With r2SCAN+rVV10 with HSE06 band edges, we obtain for an As_Mo center in α-molybdenum ditelluride (chemical potentials referenced to the elemental phases) (remark: not checked against measurements) a midgap formation energy of 3.13 eV and a defect charge state q (E_F at midgap) of 0.00 e.
With r2SCAN+rVV10, we obtain for a Cl atom (bonded to Ta; accepting an H bond from O; one of 3 alike) of intact adsorbed TaCl5 on a-HfO₂ (6.7 OH/nm²) (surface concentration Γ = 0.84 nm⁻²) (remark: one small patch, and a learned potential made the glass; a bond of the surface opens) a bond length d(Cl-Ta) of 2.42 Å, a hydrogen-bond distance to the H of the donor O–H group of 2.19 Å and a height relative to the topmost heavy atom of the surface before adsorption of 1.5 Å.
With PBE0-D3(BJ)/SMD//B3LYP-D4, we obtain for the aqueous cleavage of the Si-O bond of Si(CH(CH3)2)(OH)2-OSiH3 (a cluster model of a low-k film or a silane's monolayer) by water (3 further explicit waters, in pure water, associative path) (remark: this method missed its lab check; the change with temperature is unreliable) a per-bond log10 TST rate (rate in s⁻¹) in water alone at T = 80 °C of -4.7 and a per-bond log10 TST rate (rate in s⁻¹) in water alone at T = 160 °C of -3.3.
With r2SCAN, we obtain for an Oᵢ center in w-aluminum nitride (net charge -2 e) an Al Bader charge averaged over 3 atoms located 1.8 Å from the center of the defect of 2.42 e, a N Bader charge averaged over 3 atoms located 2.3 Å from the center of the defect of -2.37 e, a N Bader charge averaged over 3 atoms located 2.4 Å from the center of the defect of -2.38 e, an Al Bader charge averaged over 2 atoms located 2.4 Å from the center of the defect of 2.40 e, a Bader charge on a single Al atom at 2.5 Å from the defect centre of 2.40 e and an Al Bader charge averaged over 3 atoms located 3.7 Å from the center of the defect of 2.40 e.
Calculations on the Σ53 (6-41)[11-2] symmetric tilt grain boundary in CsCl-type IrAl with PBEsol + Landauer transport (remark: the same calculation in r2SCAN missed its lab check on pure metals' clean boundaries; may not be converged) yield a specific resistance (resistance × area) of 7.25 fΩ m², a mean probability of electron backscattering at the interface of 70.3 % and a Landauer conductance divided by cross-sectional area of 0.09705 ×10¹⁵ S/m².
Calculations on gaseous Ni(O2CH)2 (name: bis(formato)nickel) with ωB97M-V//ωB97X-D3(BJ) (remark: a ground state's spin is unsure) yield a spin degeneracy of the electronic ground state of 3.
With optB88-vdW//r2SCAN+rVV10, we obtain for the reaction RuO4 → RuO3* + O* at a full inhibitor layer of butanethiol (bound by BuSH → C4H9S* + ½ H2; 5.7 per nm²) on bare ruthenium(0001) (1.57 nm² surface unit cell) (remark: not checked against measurements; from a constrained structure, not a true saddle; the inhibitors move aside, over an unknown barrier; the top may be a constrained point on the way into the layer) an E_TS relative to the separated reactants of 0.15 eV and a transition-state destabilization by the inhibitor (positive if raised), inhibited minus uninhibited surface at their respective best sites of 4.71 eV.
Calculations on the splitting of the germanium–hydrogen bond of Ge(SiH₃)(OH)₂–H (a cluster mimicking SiGe) by the OH⁻ anion in water (1 M etchant, 3 more waters treated explicitly, associative channel) with ωB97M-V/SMD//B3LYP-D4 (remark: this method missed its lab check; ωB97M-V's barriers for Ge and SiGe are far above those from measured etch rates) yield a gas-phase electronic term ΔE‡_gas of the Gibbs energy of activation at 25 °C of -48.4 kJ mol⁻¹, a continuum solvation component of the Gibbs free energy barrier at 25 °C of 73.7 kJ mol⁻¹, a ZPE part of the Gibbs barrier (25 °C) of 2.1 kJ mol⁻¹, a thermal enthalpy correction to ΔG‡ (excluding ZPE) at 25 °C of -5.8 kJ mol⁻¹ and a −TΔS contribution to ΔG‡ at 25 °C of 65.3 kJ mol⁻¹.
Calculations on the gas-phase reaction Al(CH3CH(CH2)CH3)2(Me-amd) → Al(CH3CH(CH2)CH3)2 + Me-amd (Me-amd: N,N'-dimethylacetamidinate) with a collision-limit estimate on r2SCAN-D4//PBE0-D3(BJ) with Lindemann falloff (remark: not checked against measurements) yield a common logarithm of an upper bound to k in s⁻¹ at 300 °C, N₂ bath gas at 100 Pa of -23.0.
With HSE06-D3(BJ)//r2SCAN+rVV10 with a ωB97M-V cluster correction, we obtain for the reaction O-H* + Si2Cl6 → O-SiCl3* + SiHCl3 (first ligand exchange; SiCl3 = trichlorosilyl) on (101) surface of α-cristobalite SiO₂ with 4.9 Q³ silanols per nm² (1.63 nm² surface cell) (remark: r2SCAN+rVV10 missed its lab check on barriers; a higher saddle may lie on the way) an activation energy from the adsorbed state of 1.49 eV, a TS energy relative to isolated reactants of 0.81 eV, an activation barrier for the reverse reaction, starting from the adsorbed products of 2.76 eV and an effective barrier with desorption included (largest climb from any state to a later one along the reaction path) of 1.49 eV.
With r2SCAN, we obtain for the 24 In atoms in low-density a-InGaZnO₄ (ρ = 4.75 g/cm³) (quenched structure 5, no defects) (remark: such values missed their lab check, which had only other elements; a learned potential made the glass) an average absolute nuclear quadrupole coupling constant C_Q of ¹¹⁵In across all sites of 232 MHz, an average absolute ¹¹⁵In NQCC (C_Q) across the 21 sites bonded to 5 O atoms of 232 MHz and an average absolute ¹¹⁵In NQCC (C_Q) across the 3 sites bonded to 6 O atoms of 237 MHz.
Calculations on the Σ11 (554)/(-1-18)[1-10] asymmetric tilt grain boundary in bcc W with PBEsol with spin–orbit coupling + Landauer transport (remark: the same calculation in r2SCAN missed its lab check) yield a specific resistance (resistance × area) of 2.00 fΩ m², a mean electron reflectivity seen from the (554) grain of 61.0 %, a mean electron reflectivity seen from the (1̄1̄8) grain of 62.1 % and a Landauer conductance divided by cross-sectional area of 0.3083 ×10¹⁵ S/m².